Simulation summary

compound, case, method, remark, +1/0 trap level above the valence band edge of 4H-SiC [eV]
O vacancy near the interface of nitrided SiO2 on 4H-SiC(11-20), "interface 1, depth 2.6 Å into a-SiO₂, 2 silicon neighbors", HISS, one site in one model; one charge is only metastable; a charge may be bound only by the small cell; the same calculation in HSE06 missed its lab check, -1.14